First-principles data

We ran r²SCAN, with HSE06's ε∞ on gadolinium zirconate pyrochlore and found that its highest Γ-point phonon frequency including LO–TO splitting is 769 cm-1.